r2SCAN+rVV10 run on FeCH3PO3·H2O in P21 finished: C44 = 6.3 GPa, C55 = 5.7 GPa, C66 = 4.5 GPa, C15 = -0.6 GPa, C25 = -1.5 GPa, C35 = -1.4 GPa
r2SCAN run on HfFeSb in F4̄3m finished: total magnetic moment per atom = 0.33 μ_B/atom